We ran DFT (PBEsol) on AuAgBa2As2 (P-6m2, hexagonal) and found that its mean density of states in a window of roughly ±0.2 eV centred on EF is 0.059 states/eV per atom, its VRH shear modulus G is 33.66 GPa, its Young's modulus (Voigt–Reuss–Hill average) is 84.19 GPa, its C11 is 124.5 GPa, its C12 is 44.22 GPa and its C13 is 30.02 GPa.
We ran DFT (PBEsol) on Ge2Sn (Imm2, orthorhombic) and found that its mean density of states in a window of roughly ±0.2 eV centred on EF is 0.052 states/eV per atom.